| Crystal | Space group | System | Theory | Remark | Result |
|---|---|---|---|---|---|
| MgTiO<sub>3</sub> | I4/mcm, tetragonal | - | PBEsol | doubtful | hole mass (harmonic mean over directions) 0.624 m_e |
| ZnV<sub>2</sub>O<sub>6</sub> | C2, monoclinic | uniaxially strained by +1.5% along [001], zero transverse strain | PBE | doubtful | hole mass (harmonic mean over directions) 3.091 m_e |
| ScAlO3 | R3c | - | r²SCAN | - | hole mass (harmonic mean over directions) 1.115 m_e |
| ScBiO2Se | I4mm | - | PW91 | - | hole mass (harmonic mean over directions) 0.469 m_e |
| Y<sub>2</sub>WO<sub>6</sub> | Ccce, orthorhombic | - | PBEsol | doubtful | hole mass (harmonic mean over directions) 1.550 m_e |
| SrAl<sub>2</sub>Se<sub>4</sub> | Cccm, orthorhombic | - | PBEsol | doubtful | hole mass (harmonic mean over directions) 0.676 m_e |
| SnO | Cmce, orthorhombic | - | LDA | - | hole mass (harmonic mean over directions) 0.762 m_e |
| HfSnO4 | P21/m | - | PBE | doubtful | hole mass (harmonic mean over directions) 4.235 m_e |
| CsPbI<sub>3</sub> | Pm-3m, cubic | with the lattice vectors of CsPbBr<sub>3</sub> | PBE | - | hole mass (harmonic mean over directions) 0.060 m_e |
| Ge<sub>2</sub>ZrTiO<sub>6</sub> | P4mm, tetragonal | - | RPBE | - | hole mass (harmonic mean over directions) 0.667 m_e |
| Zn<sub>4</sub>SnSiO<sub>8</sub> | F-43m, cubic | - | PBEsol | doubtful | hole mass (harmonic mean over directions) 2.319 m_e |
| ZnSiO3 | R32 | -1% uniaxial strain along [0001] | PBEsol | doubtful | hole mass (harmonic mean over directions) 1.270 m_e |
| Sn<sub>2</sub>GeSiO<sub>8</sub> | I-4, tetragonal | - | LDA | doubtful | hole mass (harmonic mean over directions) 8.396 m_e |
| ScAlN<sub>2</sub> | R-3m, rhombohedral | (11-20)-plane biaxial strain: +2% | vdW-DF-cx | - | hole mass (harmonic mean over directions) 0.483 m_e; energy relative to the unstrained cell 12.59 meV/atom; mean in-plane stress, positive in tension 9.927 GPa |
| Sc<sub>3</sub>InGaN<sub>5</sub> | R3m, rhombohedral | - | PBE | - | hole mass (harmonic mean over directions) 0.628 m_e |
| KLiO<sub>8</sub>I<sub>2</sub> | R-3m, rhombohedral | at 7.5 gigapascals | GLLB-SC | doubtful | hole mass (harmonic mean over directions) 2.113 m_e |